Within VASP (LAK), AlAs/GaAs (cation first, ε = −0.4% in GaAs) (remark: positive if it keeps its carrier in the second material) is found to have a valence band offset of 0.583 eV and a conduction band offset of 0.0444 eV. Within HSE06, with the vacuum from r²SCAN+rVV10, the RbSb4O6I(11-20) surface (space group No. 191) is found to have an ionisation energy by HSE06 at the most stable face of 5.41 eV and an electron affinity by HSE06 of 2.15 eV. Rb2TiF6 (space group No. 164) was studied in r²SCAN+rVV10, where its net magnetic moment equals 0.00 μB per atom. the Au3Zn3Ga4(110) surface (space group No. 229) was studied in r²SCAN+rVV10, where its surface energy equals 1.15 J/m². Within band alignment (HSE06, as a correction to r²SCAN+rVV10), the (110) surface of CsLiWO4 (space group F-43m) (against: GaAs) is found to have a barrier for electrons from GaAs by HSE06 at the most stable face of 1.45 eV, a barrier for holes from GaAs by HSE06 at the most stable face of 3.03 eV and a limiting barrier from GaAs by HSE06 of 1.45 eV. AgZn2AlS4 (space group No. 121) was studied in HSE06 hybrid DFT, where its computed least direct gap equals 3.04 eV, its density equals 3.96 g/cm³ and its energy above competing phases equals 11 meV/atom. AcRhGe (space group P4/nmm) was studied in r2SCAN meta-GGA, where its density equals 8.78 g/cm³, its energy above competing phases equals 112 meV/atom, its cohesive energy equals 5.11 eV/atom and its states at Fermi level equals 0.29 per eV per atom. Within r²SCAN+rVV10, AgAl5S8 (space group No. 212) is found to have a density of 3.23 g/cm³, an energy above competing phases of 61 meV/atom and a cohesive energy of 4.42 eV/atom. As measured, Ag0.5Al2.5S4 (alloy, spinel, Fd-3m) has a density of 3.26 g/cm³ (X-ray density). YAlF6 (space group No. 166) was studied in r2SCAN meta-GGA, where its volume equals 22.5 Å³ per atom. Within r²SCAN+rVV10, MnBrCl (space group P2/m) is found to have a volume of 24.6 Å³ per atom. Ag2S (space group No. 63) was studied in r²SCAN+rVV10, where its computed band gap equals 1.06 eV. In the lab, Ag2S (P21/c) shows a band gap of 0.9 eV (300 K). MgZnO2 (space group No. 156) was studied in r2SCAN meta-GGA, where its shear modulus equals 46 GPa and its Young's modulus equals 125 GPa. In substituting for Sn (InSn) in TlSn2Cl5 (space group No. 140) was studied in the study of a defect (r²SCAN+rVV10, against HSE06's band edges), where its defect's formation energy in mid-gap, under the growth that favours it equals 0.49 eV and its peak energy of the emission equals 0.74 eV. Zr7Pd13 (space group No. 2) (no spin) was studied in r2SCAN meta-GGA, where its formation energy equals -0.74 eV per atom. the Os3Re/Os(0001) system under conditions of 400 °C and 100 Pa was studied in VASP (RPBE) (remark: counted from water less hydrogen), where its energy of adsorbed O equals -0.31 eV. the HgInGaS4(100) surface (space group No. 82) was studied in r²SCAN+rVV10, where its semilocal ionisation energy equals 7.01 eV and its semilocal electron affinity equals 5.24 eV.